Computed values

r²SCAN+D3(BJ) predicts that AlSb (I-4m2) has a density of states within about 0.2 eV of the Fermi level of 0.355 states/eV per atom and a mean Fermi velocity of 12.38 10⁵ m/s.

rVV10 predicts that WP (P-6m2) (uniaxial strain ∥ [11-20]: +2%, transverse dimensions constant) has a density of states within about 0.2 eV of the Fermi level of 0.442 states/eV per atom, a mean Fermi velocity of 6.038 10⁵ m/s, an energy relative to the unstrained cell of 6.177 meV/atom and a uniaxial stress, positive in tension of 6.485 GPa.

TPSS predicts that NbCrGe (P-62m) (+1.5% uniaxial deformation along [0001]) has a density of states within about 0.2 eV of the Fermi level of 0.586 states/eV per atom.

GGA-PBE predicts that VAl (P4/mmm) has a density of states within about 0.2 eV of the Fermi level of 0.688 states/eV per atom and a mean Fermi velocity of 3.394 10⁵ m/s.